Relaxed structures from a DFT study of the aqueous cleavage of the Si-N bond of Si(OH)3-NH2 (a cluster model of silicon nitride) by F⁻ with NH4⁺; 3 further explicit waters, its parts already together

They can include metastable forms and fragments. Learned potentials proposed many of the starting structures.

An intermediate (1 F, 15 H, 2 N, 6 O and 1 Si atoms, singlet), relaxed in B3LYP-D4 in a continuum of water:
25
pbc="F F F"
O -2.714 2.017 1.396
Si -1.49 1.342 0.446
O -1.071 0.207 1.714
O 0.038 2.094 0.541
N -1.716 0.016 -0.678
F -1.903 2.463 -0.857
N 0.784 -0.784 -1.809
O 1.079 -1.424 1.569
O 0.795 -3.287 -0.39
O 2.313 0.674 0.14
H -3.163 2.755 0.958
H -0.974 0.624 2.581
H 0.105 2.851 -0.059
H -2.308 0.201 -1.485
H -1.963 -0.885 -0.271
H 1.526 -0.236 -1.338
H 0.877 -1.78 -1.528
H -0.158 -0.434 -1.458
H 0.854 -0.686 -2.826
H 1.718 -0.805 1.158
H 0.252 -0.873 1.623
H 0.905 -2.684 0.392
H 1.58 -3.856 -0.385
H 1.534 1.259 0.336
H 3.1 1.23 0.232
